Simulation summary

The (110) surface of Sr2Ca2In2N in I41/amd (9.1 Å film) was studied in vdW-DF2 (remark: doubtful: it includes the strain energy of another functional's geometry), where its surface energy equals 0.65 J/m².